selenium monosulfide (#1), +1% (001) biaxial strain | HSE06+D3 | longest distance from S to its first shell of neighbours 2.207 Å | strain normal to the (001) plane -0.111 %
La4As2SSe2 (#12), -1% uniaxial deformation along [010] | r2SCAN | longest distance from S to its first shell of neighbours 2.830 Å | mean transverse strain 0.205 %
C6Cl2N2S4 (#14), at 4 GPa | r²SCAN+D3(BJ) | longest distance from S to its first shell of neighbours 1.722 Å | change in volume -15.01 %
octasulfur monoxide (#29), at 4 GPa | r²SCAN+D3(BJ) | longest distance from S to its first shell of neighbours 2.199 Å | change in volume -16.78 %
In2Ga2STe5 (#8), +4.5% (100) biaxial strain | HSE06 | longest distance from S to its first shell of neighbours 2.619 Å | strain normal to the (100) plane -1.113 %
Fe4Sb4Se3S (P1), at 20 GPa | r2SCAN | longest distance from S to its first shell of neighbours 2.195 Å | change in volume -11.61 %
In2GeS (Pmn21) | r2SCAN | longest distance from S to its first shell of neighbours 2.707 Å
Mg4ZnSSe4 (#1) | HSE06 | longest distance from S to its first shell of neighbours 2.463 Å